cubic Ba<sub>2</sub>HoPaO<sub>6</sub> (Fm-3m) by r2SCAN shifted to the HSE06 gap (remark: 4f levels left out) -> refractive index in the long-wavelength limit 1.92, clamped-ion dielectric permittivity ε(∞) 3.70, refractive index at 589 nm 1.95, Abbe number (ν<sub>d</sub>) 46, lowest photon energy with direct absorption coefficient α<sub>dir</sub> ≥ 1 μm⁻¹ 6.18 eV, calculated blueshift of the absorption onset from the bandgap 0.68 eV
hexagonal SrAs<sub>2</sub>O<sub>6</sub> (P6<sub>3</sub>/mcm) by r2SCAN shifted to the HSE06 gap -> refractive index in the long-wavelength limit 1.79, clamped-ion dielectric permittivity ε(∞) 3.20, refractive index at 589 nm 1.81, birefringence in the long-wavelength limit 0.037, optical birefringence at 589 nm 0.040, Abbe number (ν<sub>d</sub>) 57
tetragonal zinc silicate (Zn<sub>2</sub>SiO<sub>4</sub>) (I-42m) by r2SCAN shifted to the HSE06 gap -> refractive index in the long-wavelength limit 1.69, clamped-ion dielectric permittivity ε(∞) 2.84, refractive index at 589 nm 1.71, birefringence in the long-wavelength limit 0.015, optical birefringence at 589 nm 0.015, Abbe number (ν<sub>d</sub>) 53; vs experiment: Zn2SiO4 (willemite, R-3): refractive index 1.691 (at 589 nm), size of the birefringence 0.03 (at 589 nm)
orthorhombic Rb<sub>4</sub>Mg<sub>2</sub>PbSn (Amm2) by r2SCAN shifted to the HSE06 gap+SOC -> refractive index in the long-wavelength limit 3.48, clamped-ion dielectric permittivity ε(∞) 12.1, refractive index at 589 nm 2.80, birefringence in the long-wavelength limit 0.626, optical birefringence at 589 nm 1.180, lowest photon energy with direct absorption coefficient α<sub>dir</sub> ≥ 1 μm⁻¹ 0.63 eV
Ba3Ca2Ge2N6 (C2/c) by r2SCAN shifted to the HSE06 gap -> refractive index in the long-wavelength limit 2.30, clamped-ion dielectric permittivity ε(∞) 5.28, refractive index at 589 nm 2.42, birefringence in the long-wavelength limit 0.031, optical birefringence at 589 nm 0.037, Abbe number (ν<sub>d</sub>) 13
Cs2WI6 (Fm-3m) by r2SCAN+U+rVV10 shifted to the HSE06 gap -> refractive index in the long-wavelength limit 2.24, clamped-ion dielectric permittivity ε(∞) 5.00, refractive index at 589 nm 2.21, lowest photon energy with direct absorption coefficient α<sub>dir</sub> ≥ 1 μm⁻¹ 1.46 eV, calculated blueshift of the absorption onset from the bandgap 0.47 eV, lowest photon energy with direct absorption coefficient α<sub>dir</sub> ≥ 10 μm⁻¹ 1.69 eV
Cr(Se2O5)(SeO4) (Cc) by r2SCAN shifted to the HSE06 gap -> refractive index in the long-wavelength limit 2.03, clamped-ion dielectric permittivity ε(∞) 4.12, refractive index at 589 nm 2.16, birefringence in the long-wavelength limit 0.192, optical birefringence at 589 nm 0.344, lowest photon energy with direct absorption coefficient α<sub>dir</sub> ≥ 1 μm⁻¹ 1.90 eV
hexagonal Rb<sub>3</sub>W<sub>2</sub>Cl<sub>9</sub> (P6<sub>3</sub>/mmc) by r2SCAN+U+rVV10 shifted to the HSE06 gap -> refractive index in the long-wavelength limit 1.92, clamped-ion dielectric permittivity ε(∞) 3.67, refractive index at 589 nm 1.98, birefringence in the long-wavelength limit 0.071, optical birefringence at 589 nm 0.110, Abbe number (ν<sub>d</sub>) 16